Computed values

| formula | space group | method | alloy formation enthalpy from the C222 parent compounds In5GaP4Sb2 and In5GaAs4Sb2 [meV atom⁻¹] |
|---|---|---|---|
| GaIn5AsP3Sb2 | No. 1 | LDA | 1.216 |